| Compound | Space group | Case | Functional | Remark | Classical (Franck-Condon) emission energy for radiative hole capture at charge -2 [eV] |
|---|---|---|---|---|---|
| HfZrO4 | Pc | vacancy of O next to a vacancy of O, on the O site with 2 Hf + 2 Zr neighbours at a mean 2.19 Å and the O site with 2 Hf + 2 Zr neighbours at a mean 2.19 Å, net spin 1 μB at charge -1 and 0 μB at charge -2, in a metastable form at charge -2 | hybrid DFT (HSE06) | one charge is never the lowest (negative U); the host also self-traps holes; such energies were too low in their lab check | 4.48 |